{"formula": "gaseous Fe(CO)4(PF3)⁻", "case": "doublet, anion of: tetracarbonyl(trifluorophosphine)iron", "xc": "ωB97X-D3(BJ)", "remark": "the ion is at best metastable", "center-to-ligand d_min(Fe–C) [Å]": 1.773, "maximum centre-to-ligand Fe–C distance [Å]": 2.064, "R_Fe–P [Å]": 2.074, "smallest C–Fe–C bond angle [degrees]": 85, "widest angle at iron between two Fe–C bonds [degrees]": 179, "smallest C–Fe–P bond angle [degrees]": 87}